{"compound": "Si(100) 2×1 with both atoms of every dimer bearing one F", "system": "etch step F2(g) → F (on a further Si) + F (on its neighbour Ge and a further Si), with the surface's Ge-Si parted (the first reaction of F2 near the Si-Ge back bond of (*Ge)2SiF2; once the site has reacted with 1 F2; Ge in place of two of the site's Si neighbours), 1.18 nm² surface cell", "method": "transition-state theory on rev-vdW-DF2//r²SCAN+rVV10", "remark": "r2SCAN+rVV10 missed its lab check on barriers; another bond may react more easily; the saddle may be that of another motion", "log10 of the rate of crossing the barrier in s⁻¹ (from the gas at 1 Torr, per free site, 25 °C)": 3.8, "log10 of the rate of crossing the barrier in s⁻¹ (from the gas at 1 Torr, per free site, 250 °C)": 3.6, "log10 of the rate of crossing the barrier in s⁻¹ (from the gas at 1 Torr, per free site, 600 °C)": 3.7}
{"compound": "α-cristobalite SiO₂(101) with 4.9 single Si-OH groups per nm²", "system": "reaction O-HfCl3* + iPrOH → O-HfCl2(OiPr)* + HCl (co-reactant's ligand exchange; following O-H* + HfCl4 → O-HfCl3* + HCl; the grafted Hf is bonded to one O and one OH of the surface), 1.63 nm² surface cell", "method": "transition-state theory on RPBE//r²SCAN+rVV10", "remark": "r2SCAN+rVV10 missed its lab check on barriers; the products lie above the transition state", "log10 of the rate of crossing the barrier in s⁻¹ (from the gas at 1 Torr, per free site, 200 °C)": -4.6, "log10 of the rate of crossing the barrier in s⁻¹ (from the gas at 1 Torr, per free site, 300 °C)": -3.7, "log10 of the rate of crossing the barrier in s⁻¹ (from the gas at 1 Torr, per free site, 400 °C)": -3.1, "log10 of the rate constant of crossing the barrier in s⁻¹ (from the adsorbed state, 100 °C)": 4.2, "log10 of the rate constant of crossing the barrier in s⁻¹ (from the adsorbed state, 200 °C)": 6.1, "log10 of the rate constant of crossing the barrier in s⁻¹ (from the adsorbed state, 300 °C)": 7.3}